DFT results

| Crystal | Symmetry | Functional | Result |
|---|---|---|---|
| YRbCs2F6 | P-1 | DFT-r2SCAN | electron mass (at 3° from [10−1]) 0.46 m_e; electron mass (at 5° from [1−11]) 0.48 m_e; electron mass (at 14° from the normal to the ac plane) 0.55 m_e |
| Tl2SbI5 | C2/m | r2SCAN+rVV10 | mean Bader charge (Tl) 0.62 e; mean Bader charge (Sb) 1.03 e; mean Bader charge (I) -0.45 e |
| nickel(IV) fluoride | C2/m | r2SCAN+U+rVV10 shifted to the HSE06 gap | onset of direct absorption at 1 per μm 5.54 eV; theoretical onset above band gap 0.25 eV; onset of direct absorption at 10 per μm 5.91 eV; direct absorption at 589 nm 0.00 per μm; efficiency of an ideal solar cell 0.5 μm thick by direct absorption 0.0 % |
| NpY2K2O6 | C2/m | r2SCAN shifted to the HSE06 gap | onset of direct absorption at 1 per μm 4.68 eV; theoretical onset above band gap 1.07 eV; onset of direct absorption at 10 per μm 6.69 eV; direct absorption at 589 nm 0.00 per μm; efficiency of an ideal solar cell 0.5 μm thick by direct absorption 0.1 % |